Calculated properties

low-density a-InGaZnO4 (ρ = 5.53 g/cm³), Zn atom (neighbours O at 1.92, 2.08, 2.11, 2.12 and 2.17 Å; nearest metal Ga at 2.90 Å; 2.27 Å from the defect) at interstitial H (charge +1; as a hydroxyl; nearest metals Zn at 2.3 Å, Zn at 2.4 Å, In at 2.5 Å, Ga at 2.7 Å and Ga at 3.4 Å) / LAK ΔSCF on r2SCAN geometries (remark: not checked against measurements; a learned potential made the glass; without the cell's charged background, about 0.2 eV higher per unit of positive charge) / core-level Zn 2p binding-energy shift (relative to its element's mean in the defect-free film): 0.24 eV